Simulation summary

ring scission of cyclo[CCCHCHCH]* giving the open chain CCHCHCHC* on Al-terminated Al3Ti(110) by r²SCAN+rVV10//rev-vdW-DF2 (remark: not checked against measurements) → energy change of the surface reaction, each species adsorbed on its own 0.41 eV
W (110), bare, reaction MoCl5 → MoCl4* + Cl* at a full inhibitor layer of diethyl disulfide (bound by Et2S2 → 2 C2H5S*; 2.7 per nm²), less one molecule per cell,, at a gas pressure of 10 Pa, in a 1.48 nm² simulation cell by transition-state theory on rev-vdW-DF2//r²SCAN+rVV10 (remark: not checked against measurements; from a constrained structure, not a true saddle; the inhibitors move aside, over an unknown barrier; the product can fall back, so it assumes a further step that takes 1 s; with estimated vibrations) → lg(r_net / s⁻¹) per site, competing pathways excluded, T = 250 °C -4.1, lg(r_net / s⁻¹) per site, competing pathways excluded, T = 400 °C -3.0, lg(r_net / s⁻¹) per site, competing pathways excluded, T = 550 °C -2.3
intermediate of the gas-phase ligand exchange TiCpCl3 + BH3 → TiHCpCl2 + BH2Cl, S = 0, new bonds formed and old bonds not yet broken by ωB97X-D3(BJ) → relative entropy at 298 K and 1 bar (vs. separated reactants) -167.8 J/(mol K), r(Ti–B) for the extra bond linking the two reactants 2.63 Å, Mayer bond order of the additional Ti–B bond between the two reactants 0.23, overall charge on the first reactant's atoms by Hirshfeld (stockholder) partitioning 0.21 e
an isolated pair of neutral Ga and Br atoms, lowest electronic state found, relative to the separate atoms by scalar-relativistic Hartree-Fock (remark: not checked against measurements) → pair potential V(r) at r = 1.2 Å 49.52 eV, pair potential V(r) at r = 1.3 Å 32.07 eV, pair potential V(r) at r = 1.4 Å 20.28 eV, pair potential V(r) at r = 1.5 Å 12.25 eV, pair potential V(r) at r = 1.6 Å 6.794 eV, pair potential V(r) at r = 1.8 Å 0.655 eV
amorphous oxide with a metal composition of In:Ga:Zn = 4:2:3, O atom (bonded to 1 In, 1 Ga and 1 Zn; 2.50 Å from the defect) at an O vacancy holding two H (charge 0; as two H on metals; the missing O was bonded to 3 In; nearest metals In at 2.0 Å, In at 2.2 Å, In at 2.3 Å, Ga at 3.0 Å and Zn at 3.1 Å) by DFT-r2SCAN (remark: such values missed their lab check; a learned potential made the glass) → ¹⁷O C_Q 5.03 MHz, ηQ 0.80
amorphous InGaZnO4 (quenching rate = 3 K/ps) with one O atom replaced by F, Ga–O bond distances of 1.89, 1.89 and 1.92 Å at this oxygen site before the defect is introduced by HISS (remark: a learned potential made the glass; not checked against measurements; one site in one model; includes a lasting rearrangement of the glass) → O vacancy filling energy relative to ½F2 (q = 0 empty, q = +1 filled, EF at the CBM, negative if exothermic) -4.58 eV, O vacancy filling energy relative to ½F2 (q = +2 empty, q = +1 filled, EF at the CBM, negative if exothermic) -3.68 eV
initial complex formed between InCl3 and SiCl2 in the gas phase en route to the insertion product In(SiCl3)Cl2, calculated as a singlet by PBE0-D3(BJ)//ωB97X-D3(BJ) (remark: not checked against measurements) → H_rel (298 K, separated reactants as zero) -81.5 kJ mol⁻¹
monoclinic HfO2 (space group P21/c), Mn on Hf's site, charge -2, spin 5/2, about C1 symmetry, nucleus: O with 2 Hf at 1.98 to 2.05 Å and 1 Mn at 2.11 Å, 2.11 Å from the atom with the most spin by DD-PBE0 on HSE06 geometries (remark: the sign means little, as η is near 1) → nuclear quadrupole coupling constant of ¹⁷O 0.60 MHz
HfO2 (amorphous) on WSe2 (monolayer), Se atom (bonded to 3 W at 2.50 to 2.55 Å; 3.1 Å from the defect's centre; 1.7 Å into the monolayer WSe2 from the interface) at a Se vacancy (charge -1; spin moment 1 μB; 1.6 Å into the monolayer WSe2 from the interface) in a stack by HSE06 on HSE06+D3(BJ) geometries (remark: one small model of the interface) → q_Se (IAO, ground state) -0.15 e
bare α-Al2O3(0001), ordered monolayer of the thiol C11H22S (R-SH → RS* + H*, R = undec-10-enyl, H* on a surface anion) by BEEF-vdW on rev-vdW-DF2 geometries (remark: not checked against measurements; a small difference, which magnifies errors) → incremental reaction energy per added molecule (2.56 → 3.41 nm⁻², negative if exothermic) -1.9 eV, incremental reaction energy per added molecule (3.41 → 5.11 nm⁻², negative if exothermic) -1.7 eV
hydroxylated α-cristobalite SiO2(101) (single silanols, 4.9 OH/nm²), N atom (in C6H18N3Sn; bonded to 2 C and Sn) of the adsorbed product of the step O-H* + Sn(NMe2)4 → O-Sn(NMe2)3* + HNMe2, 0.61 nm⁻² coverage by r²SCAN on r²SCAN+rVV10 geometries (remark: the product may have lower forms) → N Bader charge (ground state) -1.27 e, Bader charge on core-ionised N, counting the hole's positive charge -1.18 e, number of electrons gained by the adsorbate on core-hole formation from Bader analysis, which overestimates the charge transfer 0.11
gas-phase dissociative ionization e⁻ + 2-C5F8 → CF3CCCF2 + CF3⁺ + 2 e⁻, parent molecule: octafluoro-2-pentyne by PBE0-D3(BJ)//ωB97X-D3(BJ) → Eth (thermochemical, 0 K) 12.32 eV
e + MoCl2(OH) → OH + MoCl2+ + 2e (dissociative ionization, gas phase) by ωB97M-V//ωB97X-D3(BJ) (remark: not checked against measurements) → Eth (thermochemical, 0 K) 12.94 eV
gaseous N(OH), name: hydroxonitrogen by ωB97M-V without VV10//ωB97X-D3(BJ) → permanent dipole moment (PDM) 2.20 D
rock-salt MgO, interstitial hydrogen (H_i), lowest-energy state along the hop path by DFT-PBEsol (remark: not checked against measurements) → relaxation volume ΔV_rel of the -1 charge state, Fermi energy at the valence band edge 11.3 Å3, relaxation volume at charge -1, Fermi level at the bottom of the conduction band 1.5 Å3
adsorbed Si atom on Si-terminated RhSi(001) (MnP structure), bulk-terminated, minimum-surface-energy termination by r²SCAN + transition-state theory with r²SCAN vibrations (remark: this method missed its lab check on pure metals' adatoms; its lowest form is Si vacancy plus 2 × Si adatom; a lower form of the defect may exist; this ideal face wouldn't be stable in equilibrium) → decimal logarithm of the defect diffusivity in cm²/s for surface migration along [010] at 300 °C -10.2
interstitial O2 molecule in a-InZnO with In:Zn = 1:5, site: beside a void, form at q = 0: triplet O2, metal bonds: none on the first O, Zn at 2.27 Å on the second O by HISS (remark: a learned potential made the glass; not checked against measurements, and a related check on crystals missed; one site in one model) → trap depth Ec − Et (0/2-) 1.46 eV, trap depth Ec − Et (0/-) 1.45 eV, trap depth Ec − Et (-/2-) 1.48 eV
the gas-phase reaction InH2(NH2) → InH2 + NH2 by a collision-limit estimate on r²SCAN-D4//PBE0-D3(BJ) (remark: not checked against measurements) → log10(k∞,max/s⁻¹) at 200 °C -16.0, log10(k∞,max/s⁻¹) at 300 °C -10.2, log10(k∞,max/s⁻¹) at 400 °C -6.1
Co/Si-terminated B20 CoSi(210) with a flat, clean surface, cut with its top layer 0.18 Å above the next (Co/Si) layer, termination variant 1, primitive surface cell by DFT-r2SCAN → Δd12/d12 -13.0 %
amorphous Ga-Zn mixed oxide with a molar Ga-to-Zn ratio of 1:5, Zn atom (bonded to 4 O; 2.64 Å from the defect) at interstitial H (charge -1; as a hydroxyl; nearest metals Zn at 2.4 Å, Zn at 2.4 Å, Zn at 2.6 Å, Zn at 2.6 Å and Zn at 2.7 Å) by LAK on r²SCAN geometries (remark: such values missed their lab check; a learned potential made the glass; metals trap two of the electrons, and in HSE06 such forms are almost never as stable as charge +1; includes a lasting rearrangement of the glass; the sign means little, as η is near 1) → nuclear quadrupole coupling constant C_Q of ⁶⁷Zn 25.8 MHz
bare (110)-oriented molybdenum surface, ordered monolayer of the amine C6H7N (R-NH2 → RNH2*, R = phenyl), 1-molecule cell, 3.58 molecules/nm² by rev-vdW-DF2 (remark: not checked against measurements) → energy change per molecule on reaction of the gas with the uncoated surface (negative if energy is released) -1.52 eV, monolayer formation energy per unit area from the uncoated surface and the gas (negative if favourable) -5.4 eV/nm², bare-surface work function Φ0 4.85 eV
monoclinic YAl3N4 (space group Cm), substitutional magnesium on the yttrium site (Mg_Y), ordered alloy by DFT-r2SCAN → number of unpaired electrons in the +1 charge state 0.0, number of unpaired electrons in the 0 charge state 1, number of unpaired electrons in the -1 charge state 0.0, on-site magnetic moment of Mg in the 0 charge state, integrated over the PAW sphere 0.00 μB
gas-phase dissociative electron attachment e⁻ + SiBr(OMe) → SiBr + OCH3⁻ by CCSD(T)//ωB97X-D3(BJ) (remark: not checked against measurements) → Eth (thermochemical, 0 K) 3.24 eV
isolated neutral Rh–I atom pair, lowest electronic state found, relative to the separated-atom limit by scalar-relativistic CCSD(T) (remark: not checked against measurements) → pair potential V(r) at r = 1 Å 270.6 eV, pair potential V(r) at r = 1.1 Å 174.4 eV, pair potential V(r) at r = 1.2 Å 111.8 eV, pair potential V(r) at r = 1.3 Å 71.78 eV, pair potential V(r) at r = 1.4 Å 45.05 eV, pair potential V(r) at r = 1.5 Å 27.84 eV